Calculated properties

monoanion [Ge(C<sub>2</sub>H<sub>2</sub>O<sub>3</sub>)(OH)<sub>3</sub>]⁻ in water solution, trigonal bipyramidal, singlet, ligand bound by 1 alcohol O and 1 carboxyl O; ligand, in any protonation state: glycolate by ωB97M-V/SMD//B3LYP-D4 with no outer waters => intrinsic atomic orbital charge on Ge 1.71 e, intrinsic atomic orbital charge on the glycolate ligand -1.20 e, mean intrinsic atomic orbital charge per hydroxide ligand -0.50 e, intrinsic atomic orbital charge on the most positive H 0.404 e